Calculations on asymmetric high-angle grain boundary in bcc Mo, Σ33 (-2 -13 5)/(-3 -3 2), 33.6°, with interstitial C impurity (site 72 of 76, sorted from most to least stable with an ML potential, 0.72 solute atoms nm⁻²) with r2SCAN (remark: not checked against measurements) yield an E_seg relative to the most stable site in bulk Mo (negative if bound) of 0.01 eV.